Calculated properties

r2SCAN+rVV10 gives boron nitride (P-6m2) (+1.5% uniaxial strain along [0001]) a lowest optical phonon at the zone centre (negative if imaginary) of 50.94 cm⁻¹.

GFN1-xTB (tight binding) predicts that SnGeSi (P3m1) (+2% biaxial strain in the (0001) plane, other dimensions held) has a lowest optical phonon at the zone centre (negative if imaginary) of 34.84 cm⁻¹.

WC gives Cu2HgPbS4 (I-42m) a lowest optical phonon at the zone centre (negative if imaginary) of 42.65 cm⁻¹.

DFT (r2SCAN) predicts that InGa3AlSb5 (R3m) (+2% biaxial strain in the (0001) plane, other dimensions held) has a lowest optical phonon at the zone centre (negative if imaginary) of 32.01 cm⁻¹.